cubic BiRb₃ (uniaxial strain ε = +0.75% along [111]) was studied in r²SCAN, where its theoretical minimum direct band gap equals 0.653 eV.
In experiments on GaP (F-43m) at ambient pressure, the smallest direct gap is 2.9 eV (0 K). Within revTPSS, GaP (space group P6̄m2) (at 1.5 gigapascals) is found to have a theoretical minimum direct band gap of 0.958 eV.